Simulation summary

formula, symmetry, system, functional, result
monoclinic SSiSn2Te3, Cm, -, PET-OMat-S (machine-learned potential), Γ-point frequency of the computational cell's topmost phonon branch 435.7 1/cm
tetragonal ordered PdIn0.75Al0.25(110), P4/mmm, film thickness 4.4 Å, DFT-HSE06, computed VBM–CBM gap 0.0 eV
orthorhombic ordered Mg0.75Cd0.25O, Pmn21, "sodium substitutional on magnesium (site 2 of 2), sublattice concentration 1/12", DFT-r2SCAN, net μ_spin per cell 1 μ_B; largest atomic spin magnetic moment 0.166 μ_B
CaNb2O6, C2/m, -, HSE12s, computed direct band gap 5.618 eV
SrSnO3, Imma, "Mo substituting for Sn, 1 in 8", DFT-r2SCAN, net μ_spin per cell 2 μ_B
monoclinic HfSi, C2/c, -, DFT-PBEsol, "DOS near EF (about ±0.4 eV) 0.299 states/eV per atom; Hill shear modulus 101.2 GPa; VRH-averaged elastic modulus E 251.0 GPa; Voigt-Reuss-Hill Poisson ratio ν_VRH 0.240; polycrystalline longitudinal sound velocity 5.357 km/s; speed of sound (shear waves, polycrystal) 3.131 km/s"
Sc5Pt4Zn, P4/mmm, "Co substituting for Pt (next to 5 Pt, 8 Sc and 1 Zn), 1 in 16", DFT-PBEsol, energy of substitution 1.8 eV
tetragonal CoCuPt(110), P4mm, film thickness 3.8 Å, DFT-PBEsol, net magnetic moment μ 0.7 μ_B/atom